DFT results

compound & symmetry & case & functional & azimuthally averaged tensile surface stress [N/m] \\
\hline
(001)-oriented RuNbP surface & Pnma, #62 & Nb termination above P & r2SCAN & 2.6 \\
(101)-oriented Sn$_2$TiO$_6$ surface & P4$_2$/mnm, #136 & a half layer of Ti termination above O & r2SCAN & -0.4 \\
(100)-oriented NiSbS surface & P2$_1$3, #198 & SbS termination above Ni & r2SCAN & 2.2 \\
(31$\bar{1}$)-oriented Sn$_2$ZnNa$_6$ surface & C2/m, #12 & Sn termination above Na & r2SCAN & -0.1 \\
(101)-oriented AgPd$_2$Ca$_2$ surface & Immm, #71 & a half layer of Ag termination above Ca & r2SCAN & 1.3 \\
(011)-oriented FeSr$_2$BaO$_5$ surface & Immm, #71 & a half layer of Ba termination above O & r2SCAN & -0.5 \\
(001)-oriented NaRbS surface & P4/nmm, #129 & Rb termination above S & r2SCAN+rVV10 & 0.5 \\
(11$\bar{2}$0)-oriented ordered Mg$_{0.5}$Zn$_{0.5}$O surface & P3m1, #156 & MgZnO$_2$ termination above MgZnO$_2$ & r2SCAN & -0.4 \\